Simulation summary

Crystal	Space group	Case	Method	Remark	Mean energy of the phonons coupled to electron capture by a center of charge +1 [meV]
zinc-blende BP	No. 216	W_i	r2SCAN with HSE06 band edges	a lower state may be missing; unreliable, as a larger cell changes the relaxation energy greatly	29